Computed values

When B2NP [P3m1] is calculated with r2SCAN meta-GGA, the lowest optical phonon at the zone centre (negative if imaginary) is 286.5 cm⁻¹.